First-principles data

Crystal  Functional  Remark  Result
Ni monomer on Ag(100)  transition-state theory on r²SCAN+rVV10  this method missed its lab check on barriers  hopping rate per path in the easiest direction at 25 °C 1.2 s⁻¹; hopping rate per path in the easiest direction at 100 °C 400 s⁻¹; hopping rate per path in the easiest direction at 250 °C 300000 s⁻¹; hopping rate per path in the easiest direction at 400 °C 1.2e+07 s⁻¹
In monomer on Pt(100)  transition-state theory on PBEsol with r²SCAN+rVV10's prefactor  the same calculation in r2SCAN+rVV10 missed its lab check on barriers  hopping rate per path in the easiest direction at 25 °C 14 s⁻¹; hopping rate per path in the easiest direction at 100 °C 2800 s⁻¹; hopping rate per path in the easiest direction at 250 °C 1.2e+06 s⁻¹; hopping rate per path in the easiest direction at 400 °C 3.5e+07 s⁻¹
Y monomer on Ir(111)  transition-state theory on PBEsol with r²SCAN+rVV10's prefactor  the same calculation in r2SCAN+rVV10 missed its lab check on barriers  hopping rate per path in the easiest direction at 25 °C 1.3e+08 s⁻¹; hopping rate per path in the easiest direction at 100 °C 9.1e+08 s⁻¹; hopping rate per path in the easiest direction at 250 °C 8.3e+09 s⁻¹; hopping rate per path in the easiest direction at 400 °C 2.8e+10 s⁻¹
Ta monomer on Nb(110)  transition-state theory on RPBE with r²SCAN+rVV10's prefactor  the same calculation in r2SCAN+rVV10 missed its lab check on barriers  hopping rate per path in the easiest direction at 25 °C 570000 s⁻¹; hopping rate per path in the easiest direction at 100 °C 1.1e+07 s⁻¹; hopping rate per path in the easiest direction at 250 °C 3.2e+08 s⁻¹; hopping rate per path in the easiest direction at 400 °C 2.1e+09 s⁻¹
In monomer on Rh(100)  transition-state theory on PBEsol with r²SCAN+rVV10's prefactor  the same calculation in r2SCAN+rVV10 missed its lab check on barriers  hopping rate per path in the easiest direction at 25 °C 1600 s⁻¹; hopping rate per path in the easiest direction at 100 °C 120000 s⁻¹; hopping rate per path in the easiest direction at 250 °C 1.7e+07 s⁻¹; hopping rate per path in the easiest direction at 400 °C 2.6e+08 s⁻¹
a single Sb adatom on bare MgO(100)  transition-state theory on rev-vdW-DF2  the same calculation in r2SCAN+rVV10 missed its lab check on barriers; the search for paths was incomplete; a saddle lies slightly off the traced path; assumes that the spin changes freely along the path; the prefactor is assumed, and may be tenfold off  hopping rate per path in the easiest direction at 25 °C 1.5e+06 s⁻¹; hopping rate per path in the easiest direction at 100 °C 3.9e+07 s⁻¹; hopping rate per path in the easiest direction at 250 °C 1.8e+09 s⁻¹; hopping rate per path in the easiest direction at 400 °C 1.6e+10 s⁻¹
a single Ru adatom on Au(111) under 3% of biaxial tension  transition-state theory on PBEsol with r²SCAN+rVV10's prefactor  not checked against measurements; the adatom is metastable, as it's lower once it enters or rearranges the surface; only a scale, as the barrier is under 3 kT  hopping rate per path in the easiest direction at 250 °C 1.8e+11 s⁻¹; hopping rate per path in the easiest direction at 400 °C 3.4e+11 s⁻¹
a single In adatom on monolayer h-BN  transition-state theory on PBEsol  the same calculation in r2SCAN+rVV10 missed its lab check on barriers; the prefactor is assumed, and may be tenfold off; only a scale, as the barrier is under 3 kT  hopping rate per path in the easiest direction at 25 °C 3.5e+12 s⁻¹; hopping rate per path in the easiest direction at 100 °C 4.9e+12 s⁻¹; hopping rate per path in the easiest direction at 250 °C 7.8e+12 s⁻¹; hopping rate per path in the easiest direction at 400 °C 1.1e+13 s⁻¹